Computed values

bare Pt(111) surface, tetrakis(dimethylamido)hafnium adsorbed on a full inhibitor layer of trimethoxy(propyl)silane (bound by Si(nPr)(OMe)3 → SiC6H15O3* + ½ H2; 1.8 per nm²), less one molecule per cell,, 1.67 nm² periodic slab model by r²SCAN+rVV10 -> d_min(N_molecule–Pt_surface) 2.09 Å, d_min(Hf_molecule–Pt_surface) 2.77 Å, vertical position of the precursor's Hf atom relative to the topmost non-hydrogen atom of the unperturbed layer, positive above -2.9 Å, Bader charge of the adsorbate 0.60 e